Computed values

According to DFT (r2SCAN), TaTiSi in P4/nmm, No. 129 (at the lattice parameters of ZrTiSi) has a mean distance to the nearest neighbour of 2.704 Å and a mean distance from the Ta site to its 8 nearest neighbours of 2.733 Å.
According to r2SCAN+D3(BJ), 2H-NbSe<sub>2</sub> has a mean distance to the nearest neighbour of 2.597 Å and a shortest distance from Nb to another atom of 2.597 Å.
According to DFT (r2SCAN), YRh<sub>3</sub>B in Pm-3m, No. 221 (at the lattice parameters of ScRh<sub>3</sub>B) has a mean distance to the nearest neighbour of 2.215 Å and a mean distance from the Y site to its 12 nearest neighbours of 2.893 Å.
According to DFT (r2SCAN), TiNb<sub>2</sub>Mo<sub>3</sub> in Cmmm, No. 65 (+1.5% biaxial strain in (010), no Poisson relaxation) has a mean distance to the nearest neighbour of 2.778 Å, a shortest distance from Mo to its first shell of neighbours of 2.765 Å and a longest distance from Mo to its first shell of neighbours of 2.811 Å.
According to DFT-PBEsol, NaFeClBr<sub>3</sub> in P1, No. 1 (at the lattice parameters of AgFeClBr<sub>3</sub>) has a mean distance to the nearest neighbour of 2.325 Å and a mean distance from the Na site to its 4 nearest neighbours of 2.757 Å.
According to DFT (r2SCAN), Hf<sub>8</sub>GaN<sub>4</sub> in I4/m, No. 87 (at the lattice parameters of Ti<sub>8</sub>GaN<sub>4</sub>) has a mean distance to the nearest neighbour of 2.148 Å and a mean distance from the Hf site to its 3 nearest neighbours of 2.123 Å.
According to DFT-PBEsol, Na<sub>3</sub>PuO<sub>4</sub> in Fmmm, No. 69 (+3.6% biaxial strain in (001), no Poisson relaxation) has a mean distance to the nearest neighbour of 2.220 Å and a shortest distance from Na to its first shell of neighbours of 2.402 Å.
According to DFT (r2SCAN), Zr<sub>2</sub>PdSi<sub>2</sub> in Immm, No. 71 (ε = +3% along [010], all other strain components zero) has a mean distance to the nearest neighbour of 2.587 Å, a shortest distance from Pd to its first shell of neighbours of 2.473 Å and a longest distance from Pd to its first shell of neighbours of 2.473 Å.
According to DFT (r2SCAN), CaZn in Cmcm, No. 63 ([100], [010] shear strain component = +3.6%) has a mean distance to the nearest neighbour of 2.838 Å, a shortest distance from Ca to its first shell of neighbours of 3.076 Å and a longest distance from Ca to its first shell of neighbours of 3.294 Å.
At the rev-vdW-DF2 level, ordered Hf<sub>0.5</sub>Zr<sub>0.5</sub>SnS<sub>2</sub>Se<sub>2</sub> in C2/m, No. 12 (at the lattice parameters of HfZrTi<sub>2</sub>S<sub>4</sub>Se<sub>4</sub>) shows a mean distance to the nearest neighbour of 2.600 Å and a mean distance from the Sn site to its 6 nearest neighbours of 2.560 Å.
According to DFT (r2SCAN), VRuCoAl in P4mm, No. 99 (at the lattice parameters of VRuCoGa) has a mean distance to the nearest neighbour of 2.521 Å and a mean distance from the Al site to its 14 nearest neighbours of 2.725 Å.
According to DFT (r2SCAN), La<sub>2</sub>CoRu<sub>2</sub>Ni in C2/m, No. 12 (at the lattice parameters of La<sub>2</sub>IrRu<sub>2</sub>Ni) has a mean distance to the nearest neighbour of 2.754 Å and a mean distance from the Co site to its 12 nearest neighbours of 2.925 Å.